Calculations on beta-zirconium nitride bromide with r²SCAN+D3 yield an E_f of -1.9 eV per atom.